First-principles data

Formula  Symmetry  Case  Method  E_f [eV]
Hg4SSe2Te  I-42m  neutral H interstitial, 32-atom cell, from the pure elements  r2SCAN  0.7